amorphous SiO2, one CH4 molecule, at one cell's bottleneck, in a ring of 9 Si and 9 O atoms, centred 2.59 Å from the nearest atom of the undisturbed glass, closest contact H to O 2.31 Å
functional: PBE0-D3(BJ) on r2SCAN+rVV10 geometries
remark: not checked against measurements; a learned potential made the glass
barrier to permeation (highest point of the easiest path through the glass, relative to the free gas): 0.20 eV
barrier to diffusion (highest point of the easiest path through the glass, relative to the lowest site): 0.54 eV